First-principles data

At the r2SCAN meta-GGA level, Al3AgCo2 in P4/mmm, No. 123 shows a C33 of 153.8 GPa, a C44 of 85.52 GPa, a Poisson's ratio (Hill) of 0.293, a longitudinal sound speed in the polycrystalline material of 6.087 km/s, a vt (polycrystal) of 3.296 km/s and a Debye characteristic temperature from elastic data of 466.6 K.
At the DFT (PBEsol) level, a slab model of the (10-10) surface of GaPt2Y (thickness ≈ 11 Å, indices referred to the ordered cell, Pd substituted for the outermost Pt) shows an average nearest-neighbor distance of 2.638 Å, a thickness between the outermost atoms of 9.761 Å and a distance from a substituted site to the nearest host atom in the film of 2.532 Å.
At the r2SCAN meta-GGA level, Hf2Y2N3 (010) in C2/m, No. 12 (6.7 Å thin film) shows a vacuum work function of 2.99 eV.
According to HSE06 hybrid DFT, CaSrCl4 in Cmmm, No. 65 has a unit-cell parameter a of 9.300 Å, a length of lattice vector b of 9.333 Å, a c of 4.333 Å, a volumetric mass density of 2.380 g/cm³, an average nearest-neighbor distance of 2.784 Å and an avg. distance from Ca to its 6 NNs of 2.774 Å.